{"formula": "purple plague (AuAl2)", "xc": "MACE-MPA-0 (machine-learned potential)", "heat of formation [eV per atom]": -0.43, "expt.": "formation enthalpy = -30.2 kcal/mol (298 K)"}
{"formula": "Mo2W (10-10)", "sg": "P-3m1", "case": "11.5 Å film", "xc": "DFT (LDA)", "mean nearest-neighbour (NN) spacing [Å]": 2.594, "slab thickness d between the centres of the outermost atoms [Å]": 9.853, "minimum interatomic distance [Å]": 2.502}
{"formula": "NaHS", "case": "film with its surfaces parallel to the (100) planes, about 11 Å thick (on the ordered crystal's own axes)", "xc": "DFT-PBEsol", "length of lattice vector a [Å]": 4.492, "b-axis lattice constant [Å]": 5.857, "z_max − z_min of the atomic positions [Å]": 9.391}
{"formula": "FeSi-type RhGe", "xc": "DFT-PBE", "remark": "doubtful", "density of states within about 0.2 eV of the Fermi energy [states/eV per atom]": 0.212}
{"formula": "AlGaO3", "sg": "R32", "case": "neutral aluminum vacancy, 40-atom cell, from the pure elements", "xc": "PET-OMat-S (machine-learned potential)", "defect formation energy [eV]": 11.58}
{"formula": "CrTiP (10-10)", "sg": "P-62m", "case": "22.0 Å film", "xc": "DFT (LDA)", "remark": "doubtful", "work function [eV]": 4.10}
{"formula": "ordered GaP0.2As0.8", "sg": "I-4", "xc": "HSE06@PBE", "calculated widest gap in the density of states around E_F [eV]": 1.763, "calculated electronic gap between occupied and empty levels [eV]": 1.763, "expt.": "GaP0.2As0.8 (alloy, F-43m): band gap = 1.65 eV (300 K, direct, electroreflectance)"}
{"formula": "Ga2In2PSb3", "sg": "R3m", "case": "sulfur atom occupying an antimony lattice site (next to 4 Ga), 16.7% S", "xc": "DFT-PBEsol", "density of states within about 0.4 eV of the Fermi energy [states/eV per atom]": 0.133}
{"formula": "MoTaS4", "sg": "P-6m2", "xc": "DFT (LDA)", "heat of formation [eV per atom]": -1.15}
{"formula": "alpha-GeTe (11-20)", "case": "6.2 Å film", "xc": "DFT-r2SCAN", "electron affinity [eV]": 4.30, "expt.": "GeTe (R3m): electron affinity = 4.2 eV (2e+20 carriers per cm³, from Al-Al2O3-GeTe junction, tunnelling)"}
{"formula": "Ga3AlP4", "sg": "P3m1", "case": "neutral P vacancy (site 2 of 4), 32-atom cell", "xc": "PBE+D3(BJ)", "remark": "doubtful", "M_tot per cell [μB]": 0.224, "largest local spin magnetic moment μ_spin [μB]": 0.057}
{"formula": "MoWTa (11-20)", "sg": "P3m1", "case": "9.1 Å film", "xc": "DFT-PBEsol", "work function [eV]": 4.70}
{"formula": "GaAs (110)", "case": "10.0 Å film", "xc": "AM05", "electron affinity [eV]": 3.94, "expt.": "electron affinity = 4.07 eV (single crystal, (110) face, photoelectric threshold minus gap)"}
{"formula": "Mo2S3Te", "case": "sheet", "xc": "DFT-r2SCAN", "length of lattice vector a [Å]": 3.274, "b-axis lattice constant [Å]": 11.25, "mean nearest-neighbour (NN) spacing [Å]": 2.452, "z_max − z_min of the atomic positions [Å]": 3.991, "mean interatomic distance between sulfur and its 3 nearest neighbouring atoms [Å]": 2.409}
{"formula": "BaSrPI", "sg": "R3m", "case": "(11-20) surface, 9.2 Å film", "xc": "DFT-PBEsol", "VBM depth below vacuum [eV]": 3.28}
{"formula": "NbHf5C6", "sg": "P-3m1", "case": "tantalum atom occupying a niobium lattice site, 1 in 4", "xc": "DFT-PBEsol", "density of states within about 0.4 eV of the Fermi energy [states/eV per atom]": 0.208}
{"formula": "Mg2AsH", "sg": "P4/mmm", "case": "selenium atom occupying an arsenic lattice site, 1 in 8", "xc": "PET-OMat-S (machine-learned potential)", "substitution energy [eV]": -0.49}
{"formula": "FeCo2Zn", "sg": "P4/mmm", "xc": "DFT-PBE", "density of states within about 0.2 eV of the Fermi energy [states/eV per atom]": 0.772, "average electron speed at the Fermi level [10⁵ m/s]": 2.687, "degree of spin polarisation around E_F [%]": -44.48, "Hill shear modulus [GPa]": 71.24, "modulus of elasticity (Hill average) [GPa]": 186.5, "C11 [GPa]": 221.5}
{"formula": "TiZr2HfSi4", "sg": "Pm", "case": "neutral hafnium vacancy, 32-atom cell", "xc": "r2SCAN+SOC", "density of states within about 0.4 eV of the Fermi energy [states/eV per atom]": 0.393}
{"formula": "In2AuCu", "sg": "Cmmm", "xc": "SevenNet-0 (machine-learned potential)", "Hill shear modulus [GPa]": 13.49, "modulus of elasticity (Hill average) [GPa]": 38.08, "maximum phonon frequency at Γ (simulation cell) [cm^-1]": 193.7, "Hill-averaged Poisson ratio": 0.412, "aggregate compressional wave velocity V_P [km/s]": 3.080, "transverse sound velocity v_t of the polycrystalline aggregate [km/s]": 1.194}
{"formula": "alpha-GaGeTe", "case": "two-dimensional crystal, 2 layers", "xc": "PBE+D3(BJ)", "VBM depth below vacuum [eV]": 4.66}
{"formula": "MgLi7", "sg": "Im-3m", "xc": "DFT-PBE", "heat of formation [eV per atom]": -0.02}
{"formula": "W2B", "sg": "I4/mcm", "case": "neutral hydrogen interstitial defect, under -2% of biaxial strain in the (001) plane, 24-atom cell", "xc": "WC", "density of states within about 0.4 eV of the Fermi energy [states/eV per atom]": 0.523}
{"formula": "PbMg (100)", "sg": "Pmma", "case": "13.3 Å film", "xc": "DFT-PBE", "remark": "doubtful: it includes the strain energy of another functional's geometry", "surface energy per unit area [J m⁻²]": 0.35}